First-principles data

Hf<sub>2</sub>VZn(110) surface (P4/mmm), 16.2 Å film by HSE06 (remark: doubtful: it includes the strain energy of another functional's geometry) => surface energy 0.53 J/m²
MoRuGe (P-6m2) by r2SCAN => volume 14.5 Å³ per atom
RbI<sub>3</sub> (Pnma), Rb-site Cs, 1 in 8 by HSE06 => theoretical widest gap near the Fermi level 2.708 eV, theoretical gap between filled and empty levels 2.708 eV
ordered Hf<sub>0.5</sub>Ti<sub>0.5</sub>As<sub>0.5</sub>P<sub>0.5</sub>(11-20) surface (P-3m1), 9.0 Å film by r2SCAN => surface energy 1.74 J/m²
Y<sub>2</sub>ScNiZn<sub>2</sub> (P2/m) by PBEsol+DMFT => largest lasting moment of a d shell in the paramagnet 0.064 μB, largest instantaneous moment of a d shell 1.017 μB, mass enhancement of the quasiparticles 1.055
ZrP<sub>2</sub>O<sub>7</sub> (Pnnm) by PBEsol => theoretical smallest direct gap 4.297 eV
Nb<sub>5</sub>Si<sub>3</sub> (Fmmm) by v2-sregTM => density of states within about 0.4 eV of the Fermi level 0.420 states/eV per atom
Heusler MnCo<sub>2</sub>Si (Fm-3m), Si-site As, 1 in 8 by HSE06 (remark: doubtful: it includes the strain energy of another functional's geometry) => substitution energy 0.51 eV
BaPd<sub>2</sub>S<sub>4</sub> (P2<sub>1</sub>/m) by r2SCAN => lattice constant a 6.751 Å, lattice constant b 6.819 Å, lattice constant c 7.272 Å
Al<sub>2</sub>Te<sub>5</sub> (I4/m) by r2SCAN => formation energy -0.40 eV per atom
Ta<sub>5</sub>W<sub>6</sub>Mo(001) surface (Immm), 6.8 Å film by HSEsol => density of states within about 0.2 eV of the Fermi level 0.760 states/eV per atom
ZrNbAlC (P-6m2) by SevenNet-l3i5 (machine-learned potential) => shear modulus (Hill average) 67.71 GPa, Young's modulus (Hill average) 174.6 GPa, elastic constant C11 229.1 GPa, elastic constant C12 89.79 GPa, elastic constant C13 99.35 GPa, elastic constant C33 207.3 GPa
AsP, As-site Pb in a sheet, 1 in 16 by HSE06 (remark: doubtful: a missing or small moment may come from starting with too little spin, or none) => work function 5.75 eV
TiNb<sub>2</sub>Mo<sub>5</sub> (I4/mmm), Ti-site vanadium, 1 in 4 by PBEsol => density of states within about 0.4 eV of the Fermi level 0.719 states/eV per atom
CuAgSi<sub>4</sub>P<sub>6</sub> (Cm) by r2SCAN+D4 => theoretical band gap 0.00 eV
Cd<sub>3</sub>SSe<sub>2</sub>(010) surface (Cc), 19.1 Å film by HSE06 => theoretical smallest direct gap 1.940 eV
Hf<sub>4</sub>SnC<sub>2</sub>Se(11-20) surface (P-6m2), 6.7 Å film by optPBE-vdW => work function 3.89 eV
ordered Sc<sub>0.2</sub>In<sub>0.6</sub>Ga<sub>0.2</sub>N(100) surface (Imm2), 3.4 Å film by r2SCAN+D3(BJ)-ATM (remark: doubtful: the cells may differ in a second way, such as a distortion that only some of them made, so their differences needn't come from the stated change) => ionization potential 4.92 eV
ThZrTiO<sub>6</sub>(010) surface (Cm), 3.9 Å film by r2SCAN => surface energy 0.93 J/m²
Ca<sub>3</sub>Pt<sub>7</sub>Cu<sub>2</sub> (C2/m), neutral Cu-on-Pt antisite defect (6-fold site), 36-atom cell, from the pure elements by optB88-vdW (remark: doubtful: it includes the strain energy of another functional's geometry) => formation energy 0.53 eV
Ga<sub>4</sub>Al<sub>3</sub>P<sub>3</sub>As<sub>4</sub> (R3m), neutral As-site vacancy (site 3 of 4), 42-atom cell by HSE06 (remark: doubtful: a hybrid seldom loses a moment, so this one has probably kept a false state from its start) => theoretical widest gap near the Fermi level 0.940 eV, theoretical gap between filled and empty levels 0.000 eV, net spin moment of the cell 0.000 μB, largest spin moment on one atom 0.000 μB
ZrPdSn(010) surface (Pnma), 6.8 Å film by rev-vdW-DF2 => density of states within about 0.2 eV of the Fermi level 0.952 states/eV per atom
Sc3As2S (Immm), (010) surface, 10.7 Å film by HSE03 (remark: doubtful: it includes the strain energy of another functional's geometry) => surface energy 0.64 J/m²
Nb<sub>5</sub>Mo<sub>4</sub> (I4/mmm) by SevenNet-l3i5 (machine-learned potential) => bulk modulus 207 GPa